Simulation summary

Calculations on the Sb_Al defect in rhombohedral perovskite LaAlO3 (total spin moment of 0 μB in the +2 charge state and 1 μB in the +1 charge state) with DFT-r2SCAN (remark: one charge is never the lowest (negative U); such values missed their lab check) yield a reorganisation energy λ for q = +2, starting at the q = +1 equilibrium geometry of 1.57 eV, a Huang-Rhys parameter for charge state +2, from the relaxed geometry of charge state +1 of 23, an effective phonon frequency ħΩ for charge state +2 in the +2/+1 configuration coordinate diagram of 66 meV, an effective phonon frequency ħΩ for charge state +1 in the +2/+1 configuration coordinate diagram of 62 meV and an emission bandwidth at 0 K for hole capture by a center of charge +1 of 0.73 eV.
With binary-encounter-Bethe (BEB) theory on G0W0 levels//ωB97X-D3(BJ), we obtain for gaseous Ti(C5Me5)(OMe)2 (name: dimethoxo(pentamethylcyclopentadienyl)titanium) (remark: not checked against measurements) an electron-impact total ionization cross section (TICS) at 50 eV of 39.0 Å², an electron-impact total ionization cross section (TICS) at 70 eV of 41.3 Å², an electron-impact total ionization cross section (TICS) at 100 eV of 40.2 Å², an electron-impact total ionization cross section (TICS) at 200 eV of 32.1 Å², an electron-impact total ionization cross section (TICS) at 500 eV of 18.9 Å² and an electron-impact total ionization cross section (TICS) at 1000 eV of 11.5 Å².
Calculations on Ga on Al's site next to N on O's site in α-Al2O3 (R-3c) (in its lowest form at each charge) with DD-r2SCAN (remark: the supercell may bias an open shell's anisotropy; not checked against measurements) yield a minimum principal component of the elastic dipole tensor for q = 0 (positive = expansive) of 4.6 eV, an intermediate principal elastic dipole component, charge 0 (sign convention: positive = expansive) of 10.4 eV and a largest principal value of the elastic dipole tensor in charge state 0 (positive for lattice expansion) of 11.2 eV.
Calculations on polar orthorhombic (Pca21) Hf0.5Zr0.5O2 with Y on 6.25% of the cation sites and Ta on 6.25% of the cation sites (Hf14Zr14Y2Ta2O64 SQS supercell, one configuration, matched to the polar phase's (001) plane at -2% biaxial strain, own lowest-energy orientation) with HSE06 on r2SCAN+rVV10 geometries (remark: not checked against measurements) yield an energy relative to the polar orthorhombic Pca2_1 film of -26.5 meV per formula unit.
With HSE06 on r2SCAN geometries, we obtain for a Ga atom (with a share of the trapped electrons; neighbours O at 1.90, 1.96 and 1.97 Å; nearest metal Zn at 2.38 Å; 2.71 Å from the defect) at an O vacancy holding one H (charge -1; as H on metal; the missing O was bonded to 1 Ga and 2 Zn; nearest metals Zn at 1.3 Å, Zn at 2.0 Å, Ga at 2.7 Å, Ga at 3.2 Å and Ga at 3.4 Å) in amorphous Ga-Zn mixed oxide with a molar Ga-to-Zn ratio of 1:2 (remark: such values missed their lab check; a learned potential made the glass; metals trap two of the electrons, and in HSE06 such forms are almost never as stable as charge +1; the sign means little, as η is near 1) a C_Q (e²qQ/h) of ⁷¹Ga of -21.7 MHz and an EFG asymmetry parameter η of 0.95.
With r2SCAN on HSE06 geometries, we obtain for Hf_Si–As_Si in alpha-quartz SiO2 (#154) (charge 0, spin 1/2, about C1 symmetry, nucleus: O with 1 Si at 1.63 Å, 1 As at 1.86 Å and 1 Hf at 2.84 Å, 1.86 Å from the atom with the most spin) (remark: this charge is never the stable one; in a test radical the isotropic part was over 25% off the all-electron value) an isotropic hyperfine parameter a for ¹⁷O of -134 MHz and an anisotropic part b of the ¹⁷O hyperfine interaction (A∥ = a_iso + 2b) of -39.5 MHz.
Calculations on the pre-reaction complex of the gas-phase ligand exchange WCl5 + Al(C2H5)3 → W(C2H5)Cl4 + Al(C2H5)2Cl (calculated as a doublet) with ωB97X-D3(BJ) yield a ΔS(298 K, 1 bar) relative to separated reactants of -189.9 J/(mol K), a d(W–C) of the additional bond between the reactants of 3.18 Å, a Mayer bond order of the additional W–C bond between the two reactants of 0.13, a d(W–H) of the additional bond between the reactants of 2.17 Å, a Mayer bond order of the additional W–H bond between the two reactants of 0.13 and a Σq_Hirshfeld (atoms of reactant 1) of 0.22 e.
With HISS, we obtain for V_O with added H near the a-SiO2/a-InGaZnO4 interface (5.6 Å into the a-SiO2 from interface 2) (remark: one site in one model; not checked against measurements) an energy required to remove the H atom to a free neutral atom at fixed defect charge +1 of 4.06 eV, an energy required to remove the H atom to a free neutral atom at fixed defect charge 0 of 0.91 eV and an energy released on binding a free H atom, with the Fermi level at the conduction-band minimum of amorphous InGaZnO4 of 1.69 eV.
With PBE0-D3(BJ) on r2SCAN+rVV10 geometries, we obtain for the reaction Hf-O + H2S → Hf-SH + H-O of one molecule with one Hf-O bond in HfSiO4 (amorphous) (for a single typical 2.07 Å bond, target Hf 6-fold coordinated by O, leaving O attached to 1 Si and 2 Hf at 100° and 141° to the bond) (remark: the same calculation in r2SCAN+rVV10 missed its lab check on reaction energies; a learned potential made the glass; other bonds change too; the search is unsure in glasses with a metal; the attacked bond doesn't fully break) a product-state energy with the free molecule plus empty glass as the zero of energy (negative = more stable) of 0.62 eV.
With DFT (LDA), we obtain for wurtzite AlN with Mg on 16.7% of the cation sites and Zr on 16.7% of the cation sites ((0001) film at -3% biaxial strain, one quasi-random Al32Mg8Zr8N48 cell, uniform polarization reversal through the layered hexagonal structure) (remark: the same calculation in r2SCAN+rVV10 missed its lab check; real films switch at far lower fields) an Ec,int from the path's maximum slope, forward direction of 35.7 MV/cm and a backward intrinsic coercive field (maximum-slope estimate from the switching path) of 34.9 MV/cm.
With DFT-r2SCAN, we obtain for Ni at the (11-23)[1-100] symmetric tilt boundary in hexagonal close-packed Ru (1.21 solutes per nm² of boundary) (remark: this method missed its lab check) a most negative segregation energy among the sites, from the most stable site in bulk Ru (negative = attractive) of -0.38 eV.
With r2SCAN ΔSCF, we obtain for an O atom (neighbours In at 2.13 Å (which has 6 O), In at 2.24 Å (5 O), In at 2.25 Å (5 O), In at 2.31 Å (5 O); 2.89 Å from the defect) at an O vacancy holding two H (charge 0; as two H on metals; the missing O was bonded to 3 In; nearest metals In at 2.0 Å, In at 2.1 Å, In at 2.2 Å, In at 3.3 Å and Zn at 3.3 Å) in amorphous In-Zn mixed oxide with a molar In-to-Zn ratio of 5:1 (remark: not checked against measurements; a learned potential made the glass) an EB(O 1s) − ⟨EB(O 1s, defect-free film)⟩ of 0.14 eV.
Calculations on an O atom (bonded to 1 In and 2 Ga; 2.62 Å from the defect) at an O vacancy with one H 2.2 Å away (charge -1; as H on metal; the missing O was bonded to 2 In and 2 Ga; the metals nearest to the vacant site are In at 1.5 Å, Zn at 1.7 Å, In at 2.3 Å, Ga at 2.8 Å and Ga at 3.7 Å) in amorphous In-Ga-Zn-O (In:Ga:Zn = 4:2:3) with HSE06 on r2SCAN geometries (remark: such values missed their lab check; a learned potential made the glass; metals trap two of the electrons, and in HSE06 such forms are almost never as stable as charge +1; the sign means little, as η is near 1) yield an electric quadrupole coupling constant C_Q of the O-17 nucleus of -4.15 MHz.
With r2SCAN molecular dynamics, we obtain for a recoiling Ga atom in GaN (P63mc) (wurtzite structure, bonded to 4 N, 192-atom cell at 0 K, kicked along [-0.73 1 -0.27 -0.28], 43° from pointing at a bonded neighbour, on a line that passes 1.0 Å from the N atom 3.6 Å ahead) a maximum excursion d_max of the primary knock-on atom (PKA) following a recoil of 35.7 eV of 3.06 Å, a maximum excursion d_max of the primary knock-on atom (PKA) following a recoil of 42.8 eV of 3.25 Å, a maximum excursion d_max of the primary knock-on atom (PKA) following a recoil of 51.4 eV of 3.57 Å, a maximum excursion d_max of the primary knock-on atom (PKA) following a recoil of 56.3 eV of 3.97 Å and a maximum excursion d_max of the primary knock-on atom (PKA) following a recoil of 61.6 eV of 4.86 Å.
Calculations on the reaction AlH3(N(CH3)3)* → AlH2(N(CH3)3)* + H* on Al-terminated Al3Ta(110) precovered with 3.6 N(CH3)2 per nm² (slab cell with a surface area of 1.4 nm²) with optB88-vdW//rev-vdW-DF2 (remark: the same calculation in rev-vdW-DF2 missed its lab check on clean surfaces' barriers; the layer rearranges into a higher form than its reference, and a lower one may exist; any barrier to entering the layer is left out; only an estimate, as no saddle converged) yield an apparent activation barrier, referenced to the gas-phase reactant of -0.65 eV.
Calculations on Sr on Bi's site in rhombohedral Bi2Te3 (R-3m) (with the pure elements as reservoirs) with r2SCAN+rVV10 with HSE06 band edges (remark: not checked against measurements) yield an energy of defect formation with the Fermi level at the gap centre of -2.86 eV and a favored charge state for the Fermi level at the gap center of -1 e.
Calculations on the first transition state in the aqueous cleavage of the Sn-O bond of SnF3-OSi(OH)3 (a cluster model of a silicate of Sn) by HF (3 further explicit waters, etchant at 1 mol/L, a path on which the metal first binds the new group; at this point: Sn-F forms) with B3LYP-D4/C-PCM yield a Sn–O distance to the leaving group of 1.999 Å, an imaginary frequency (absolute value) of 107 1/cm, a tin–fluorine separation along the forming bond of 2.586 Å and an angle θ between the incipient bond and the bond to the leaving group (LG) of 84 degrees.
With HSE06 on r2SCAN+rVV10 geometries, we obtain for rock salt GaN with As on 2.08% of the anion sites (fully relaxed Ga48N47As supercell) (remark: this method missed its lab check) a theoretical bandgap energy (counting any defect levels) of 1.2 eV.
Calculations on an H atom (neighbours In at 1.86 Å (which has 4 O), In at 2.14 Å (5 O); nearest O at 2.56 and 2.70 Å) at an O vacancy with one H 2.6 Å away (charge 0; as H on metal; the missing O was bonded to 2 In and 1 Ga; the metals nearest to the vacant site are Ga at 1.9 Å, In at 2.3 Å, In at 2.3 Å, Ga at 3.0 Å and In at 3.4 Å) in amorphous In-Ga mixed oxide with a molar In-to-Ga ratio of 3:1 with LAK on r2SCAN geometries (remark: not checked against measurements; a learned potential made the glass; this form is never the stable one in HSE06) yield an isotropic hyperfine coupling a_iso(¹H) of 85 MHz, a smallest-magnitude eigenvalue of the ¹H hyperfine matrix of 83.0 MHz, a ¹H hyperfine coupling tensor principal component (intermediate in magnitude) of 83.6 MHz and a principal ¹H hyperfine coupling constant of greatest magnitude of 88.2 MHz.
With PBEsol ΔSCF on r2SCAN geometries, we obtain for Y on Zr's site next to Y on Zr's site in HfZrO4 (Pc) (polar orthorhombic phase, Hf and Zr in alternate (001) planes, charge 0, atom: O with 1 Hf at 1.99 Å and 2 Y at 2.11 to 2.21 Å, 2.1 Å from the defect) (remark: such values missed their lab check) an O 1s BE shift referenced to the same crystallographic site in the pristine host of -0.67 eV and an O 1s XPS chemical shift vs. the mean of all oxygen sites in the defect-free crystal of -0.89 eV.
With DFT (LDA), we obtain for wurtzite GaN with Sr on 16.7% of the cation sites and Ge on 16.7% of the cation sites (stress-free, one quasi-random Ga32Sr8Ge8N48 cell, uniform polarization reversal through the layered hexagonal structure) (remark: the same calculation in r2SCAN+rVV10 missed its lab check; real films switch at far lower fields) an Ec,int from the path's maximum slope, forward direction of 46.9 MV/cm and a backward intrinsic coercive field (maximum-slope estimate from the switching path) of 46.8 MV/cm.
Calculations on the band of the N-C stretch of CH2 bonded to C and N (mixed with the N-C stretch of CH3 bonded to N; the higher in wavenumber of 2 such; one mode per cell) at the reacting site after the step Ge-H* + Hf(NEtMe)4 → Ge-NEtMe* + HfH(NEtMe)3 on H-terminated Ge(100)-(2×1) (one H per dimer atom) (1.3 nm² per periodic cell) with DFT-PBEsol (remark: the product may have lower forms) yield a ν̃_harm of 1181 1/cm.
With r2SCAN on HSE06 geometries, we obtain for Zn_Si–Se_Si in Si-I (charge +1, spin 1/2, about Cs symmetry, nucleus: Si with 1 Zn at 2.33 Å and 3 Si at 2.33 to 2.34 Å, 4.0 Å from the atom with the most spin) (remark: probably depends on the cell's size; rough, as it's sensitive to the k-mesh; the isotropic part lacks core polarization) a ²⁹Si Fermi contact term of 6.24 MHz and an A_dip(²⁹Si) (A∥ = A_iso + 2A_dip) of -1.32 MHz.
With optB88-vdW on rev-vdW-DF2 geometries, we obtain for an ordered monolayer of the thiol C11H25NS (R-SH → RS* + ½ H2, R = 11-aminoundecyl) on bare Ir(111) (5.24 molecules per nm², 1 per cell) (remark: not checked against measurements; a thicker slab probably binds a little more strongly) a ΔE_rxn per molecule (vs uncoated surface + gas, negative if favourable) of -2.83 eV.
With PBE0-D3(BJ)//ωB97X-D3(BJ), we obtain for the reactant complex (RC) of the protolysis SiF2(OH)2(g) + H2O(g) → SiF(OH)3(g) + HF(g) (singlet spin state) (remark: not checked against measurements) a ΔH_298 with respect to the isolated reactants of -31.6 kJ/mol.
Calculations on an F atom (bonded to C; one of 3 alike) of intact adsorbed CF3COOH on pristine anatase TiO2(101) (adsorbed at a surface density of 0.86 × 10¹⁴ per cm²) with PBEsol ΔSCF on r2SCAN+rVV10 geometries (remark: its lab check passed, but had no case like this) yield a F 1s core-level binding energy (CLBE, from the surface's pre-adsorption vacuum level, aligned to one measured peak) of 693.58 eV.
Calculations on the Sb_Ga defect in zinc-blende GaP (#216) (total spin moment of 1 μB in the +1 charge state and 0 μB in the 0 charge state) with DD-r2SCAN (remark: such values missed their lab check) yield a PL band width W(0 K) for electron capture by the +1 state of 0.12 eV and an emission bandwidth at 0 K for hole capture by a center of charge 0 of 0.16 eV.
Calculations on the etch step (*N)2(*NH)Si(NH2) + HF(g) + NH3(g) → (*N)2SiF(NH2)···*NH2 + NH3(g) (HF adding across the Si-N back bond (to *NH), with NH3 as the proton's relay) on NH2/NH-terminated a-Si3N4 (4.3 NH2 nm⁻², 4.3 NH nm⁻²) (reacting Si with initial Si–N 1.71, 1.71, 1.81, 1.85 Å, 1.16 nm² supercell) with RPBE//r2SCAN+rVV10 (remark: r2SCAN+rVV10 missed its lab check on barriers; a higher saddle may lie on the way; a lower path may exist; its edge-sharing tetrahedra may be unusually reactive; one patch of a glass that a learned potential made; one site of one small amorphous model; other bonds change too; the saddle covers only a later part of the step; the saddle covers only part of the step; the surface is metastable, as it has a lower form) yield an energy barrier for the back reaction from the adsorbed product complex of 3.09 eV.
With PW6B95-D3(BJ)//ωB97X-D3(BJ), we obtain for the gas-phase ligand exchange PtF6 + SiH3N(CH3)2 → Pt(N(CH3)2)F5 + SiH3F (remark: not checked against measurements; spin-contaminated; a species has a lower, rearranged form; strong spin-orbit coupling is left out) a ΔHr(T = 298 K) of -397.6 kJ/mol.
Calculations on a Ga atom (neighbours O at 1.89, 1.90, 1.96 and 2.02 Å; H at 1.69 Å; nearest metal In at 3.09 Å; 1.69 Å from the defect) at interstitial H (charge -1; as H on metal; nearest metals Ga at 1.7 Å, In at 1.9 Å, Ga at 3.1 Å, Ga at 3.2 Å and In at 3.2 Å) in amorphous In-Ga mixed oxide with a molar In-to-Ga ratio of 1:2 with HSE06 on r2SCAN geometries (remark: such values missed their lab check; a learned potential made the glass; usually not the lowest form at this charge; includes a lasting rearrangement of the glass) yield a C_Q (e²qQ/h) of ⁷¹Ga of 10.3 MHz and an EFG asymmetry parameter η of 0.59.
Calculations on an In atom (with a share of the trapped electrons; neighbours O at 2.16, 2.16, 2.29 and 2.34 Å; nearest metal In at 3.08 Å; 2.77 Å from the defect) at interstitial H (charge -1; as a hydroxyl; nearest metals Zn at 2.3 Å, In at 2.5 Å, In at 2.7 Å, In at 2.8 Å and In at 2.9 Å) in amorphous In-Zn mixed oxide with a molar In-to-Zn ratio of 2:1 with HSE06 on r2SCAN geometries (remark: such values missed their lab check, which had only other elements; a learned potential made the glass; it may ionize in a larger cell; metals trap two of the electrons, and in HSE06 such forms are almost never as stable as charge +1; the sign means little, as η is near 1) yield a QCC C_Q for In-115 of 229 MHz and an EFG asymmetry parameter η of 0.84.
With r2SCAN+rVV10, we obtain for the layered hexagonal polymorph of Al0.75Sc0.25N (kept unbuckled) containing 4.17% calcium in its cation sublattice and 4.17% oxygen in its anion sublattice (fully relaxed Al34Sc12Ca2N46O2 supercell, one special quasi-random structure) an effective coordination of N atoms of 4.4, an average bond length lav of N of 2.001 Å, an effective coordination of O atoms of 2.6 and an average bond length lav of O of 1.890 Å.